{"formula": "Y4RhZn3", "sg": "P4/mmm", "xc": "r2SCAN meta-GGA", "real relative permittivity (n² − k²) at 633 nm": -3.0, "imaginary relative permittivity (2nk) at 633 nm": 14}
{"formula": "Th4GeAsTe2", "sg": "P2/m", "xc": "r2SCAN+rVV10", "real relative permittivity (n² − k²) at 633 nm": 1.9, "imaginary relative permittivity (2nk) at 633 nm": 4.2}
{"formula": "Ti5CN4", "sg": "Immm", "xc": "r2SCAN meta-GGA", "real relative permittivity (n² − k²) at 633 nm": -4.0, "imaginary relative permittivity (2nk) at 633 nm": 2.8}
{"formula": "Ba2NiPt", "sg": "R3m", "xc": "r2SCAN+rVV10", "real relative permittivity (n² − k²) at 633 nm": 1.5, "imaginary relative permittivity (2nk) at 633 nm": 12}
{"formula": "ScRuRhAl", "sg": "Pmmm", "xc": "r2SCAN meta-GGA", "real relative permittivity (n² − k²) at 633 nm": 7.0, "imaginary relative permittivity (2nk) at 633 nm": 15}
{"formula": "Ho2Au2In", "sg": "P4/mbm", "xc": "r2SCAN meta-GGA", "real relative permittivity (n² − k²) at 633 nm": -9.3, "imaginary relative permittivity (2nk) at 633 nm": 15}
{"formula": "TaNbNiRh", "sg": "P4mm", "xc": "r2SCAN meta-GGA", "real relative permittivity (n² − k²) at 633 nm": 3.5, "imaginary relative permittivity (2nk) at 633 nm": 26}
{"formula": "Zr9Cu2P4", "sg": "P4/mbm", "xc": "r2SCAN meta-GGA", "real relative permittivity (n² − k²) at 633 nm": 2.3, "imaginary relative permittivity (2nk) at 633 nm": 19}
{"formula": "antiperovskite Dy3InN", "xc": "r2SCAN meta-GGA", "real relative permittivity (n² − k²) at 633 nm": 7.0, "imaginary relative permittivity (2nk) at 633 nm": 31}
{"formula": "LaY5P6", "sg": "C2/m", "xc": "r2SCAN meta-GGA", "real relative permittivity (n² − k²) at 633 nm": 8.1, "imaginary relative permittivity (2nk) at 633 nm": 9.8}
{"formula": "CaCu2Zn", "sg": "P63/mmc", "xc": "r2SCAN meta-GGA", "real relative permittivity (n² − k²) at 633 nm": -11, "imaginary relative permittivity (2nk) at 633 nm": 3.3}
{"formula": "Sr4AuGa3", "sg": "Pmm2", "xc": "r2SCAN meta-GGA", "real relative permittivity (n² − k²) at 633 nm": -3.5, "imaginary relative permittivity (2nk) at 633 nm": 9.9}